Crystal  Symmetry  Method  Remark  Result
Ga<sub>2</sub>ZnSnO<sub>6</sub>  No. 187  MACE-MPA-0 (machine-learned potential)  -  elastic constant C11 2.91 GPa; elastic constant C12 400.8 GPa; elastic constant C13 88.15 GPa; elastic constant C33 153.6 GPa; elastic constant C44 31.14 GPa
HgZn2In  F-43m  PET-OMat-S (machine-learned potential)  -  elastic constant C11 33.51 GPa; elastic constant C12 46.07 GPa; elastic constant C44 -4.49 GPa
ZrSi<sub>7</sub>C<sub>8</sub>  No. 156  SevenNet-l3i5 (machine-learned potential)  -  elastic constant C11 351.6 GPa; elastic constant C12 125.1 GPa; elastic constant C13 88.65 GPa; elastic constant C33 391.6 GPa; elastic constant C44 -1.32 GPa
InBN<sub>2</sub>  No. 160  PET-OMat-S (machine-learned potential)  -  elastic constant C11 -9470 GPa; elastic constant C12 9800 GPa; elastic constant C13 95.18 GPa; elastic constant C33 543.3 GPa; elastic constant C44 -342.4 GPa
B2 PtTi  -  GGA-PBEsol  doubtful: the cell is unstable against strain in DFT  elastic constant C11 166.5 GPa; elastic constant C12 222.8 GPa; elastic constant C44 56.96 GPa
Ru  Im-3m  GGA-PBEsol  doubtful: the cell is unstable against strain in DFT  elastic constant C11 62.91 GPa; elastic constant C12 441.1 GPa; elastic constant C44 198.3 GPa
Re2CoB2  P4/mbm  SevenNet-0 (machine-learned potential)  -  elastic constant C11 352.4 GPa; elastic constant C12 262.6 GPa; elastic constant C13 249.4 GPa; elastic constant C33 276.6 GPa; elastic constant C44 -16.65 GPa
HfWCoSi<sub>2</sub>  No. 119  PET-OMat-S (machine-learned potential)  -  elastic constant C11 168.5 GPa; elastic constant C12 196.8 GPa; elastic constant C13 155.5 GPa; elastic constant C33 299.6 GPa; elastic constant C44 32.02 GPa
NiPd  Pm-3m  GGA-PBE  doubtful: the cell is unstable against strain in DFT  elastic constant C11 149.4 GPa; elastic constant C12 179.6 GPa; elastic constant C44 120.1 GPa
RePtNiGa  No. 216  MACE-MPA-0 (machine-learned potential)  not the ground state  elastic constant C11 175.2 GPa; elastic constant C12 252.4 GPa; elastic constant C44 46.42 GPa
B2 TiRh  -  r²SCAN  doubtful: the cell is unstable against strain in DFT  elastic constant C11 144.9 GPa; elastic constant C12 232.6 GPa; elastic constant C44 59.88 GPa
MgRuSb<sub>2</sub>  No. 160  PET-OMat-S (machine-learned potential)  doubtful: it relaxed to a cell whose proportions differ from the given one's by over 8%  elastic constant C11 43.69 GPa; elastic constant C12 49.41 GPa; elastic constant C13 39.21 GPa; elastic constant C33 80.75 GPa; elastic constant C44 15.10 GPa
NaAu<sub>3</sub>Se<sub>2</sub>  No. 164  MACE-MPA-0 (machine-learned potential)  -  elastic constant C11 19.29 GPa; elastic constant C12 23.33 GPa; elastic constant C13 12.89 GPa; elastic constant C33 18.38 GPa; elastic constant C44 8.35 GPa
GaSb (gallium antimonide)  No. 123  PET-MAD-S 1.6 (machine-learned potential)  doubtful: it relaxed to a cell whose proportions differ from the given one's by over 8%  elastic constant C11 75.28 GPa; elastic constant C12 55.88 GPa; elastic constant C13 43.89 GPa; elastic constant C33 51.45 GPa; elastic constant C44 7.25 GPa
LiTaSe<sub>3</sub>  No. 167  PET-OMAD-S (machine-learned potential)  -  elastic constant C11 116.7 GPa; elastic constant C12 53.88 GPa; elastic constant C13 44.64 GPa; elastic constant C33 85.45 GPa; elastic constant C44 -35.70 GPa
NaAs<sub>2</sub>  No. 227  SevenNet-0 (machine-learned potential)  -  elastic constant C11 36.24 GPa; elastic constant C12 47.66 GPa; elastic constant C44 0.57 GPa
SnTi<sub>2</sub>N<sub>2</sub>O  No. 107  GGA-PBEsol  doubtful: the cell is unstable against strain in DFT  elastic constant C11 394.9 GPa; elastic constant C12 96.40 GPa; elastic constant C13 9.22 GPa; elastic constant C33 50.27 GPa; elastic constant C44 -40.68 GPa
Ag<sub>3</sub>NiAl<sub>4</sub>  No. 146  EAM (force field)  -  elastic constant C11 49.82 GPa; elastic constant C12 113.6 GPa; elastic constant C13 75.85 GPa; elastic constant C33 118.3 GPa; elastic constant C44 -17.74 GPa
CaLa<sub>3</sub>As<sub>3</sub>S  No. 187  GGA-PBEsol  doubtful: the cell is unstable against strain in DFT  elastic constant C11 48.58 GPa; elastic constant C12 94.24 GPa; elastic constant C13 16.33 GPa; elastic constant C33 104.4 GPa; elastic constant C44 16.71 GPa
tetragonal hafnium oxide  -  MACE-MPA-0 (machine-learned potential)  -  elastic constant C11 351.8 GPa; elastic constant C12 242.3 GPa; elastic constant C13 42.95 GPa; elastic constant C33 264.4 GPa; elastic constant C44 -9.72 GPa
PtCuNi  F-43m  EAM (force field)  -  elastic constant C11 147.5 GPa; elastic constant C12 144.6 GPa; elastic constant C44 -18.94 GPa
Ni<sub>2</sub>RuGe  No. 225  PET-OMat-S (machine-learned potential)  -  elastic constant C11 136.9 GPa; elastic constant C12 231.9 GPa; elastic constant C44 35.92 GPa
IrNi<sub>3</sub>Si<sub>2</sub>  No. 164  SevenNet-0 (machine-learned potential)  -  elastic constant C11 286.1 GPa; elastic constant C12 262.3 GPa; elastic constant C13 164.5 GPa; elastic constant C33 306.8 GPa; elastic constant C44 39.84 GPa
Na (sodium)  No. 139  PET-OMAD-S (machine-learned potential)  -  elastic constant C11 8.30 GPa; elastic constant C12 8.01 GPa; elastic constant C13 7.75 GPa; elastic constant C33 8.70 GPa; elastic constant C44 6.04 GPa